First-principles data

With a mean-field microkinetic model on r2SCAN+rVV10//rev-vdW-DF2 (worse than guessing on published processes), we obtain for thermal ALD of Ir on Ir(211) from Ir(CH2CHCH2)3, then H2O (doses: 10 Pa for 2 s then 100 Pa for 10 s, with 5 s purges) (remark: this model missed its lab check; every site acts as a step edge in the model; the precursor already loosens a ligand as it lands; the model has no sink for the precursor's carbon, so any that stays limits growth; unlimited, CVD-like growth from an endless supply of gas, with solid C favoured; may be a numerical spike) a net Ir deposition per ALD cycle at 300 °C of 500 atoms/nm².